Computed values

Within GGA-PBE, potassium hexachlorohafnate in Fm-3m, no. 225 (remark: without LO-TO splitting) is found to have a top zone-centre optical mode of 327 cm^-1.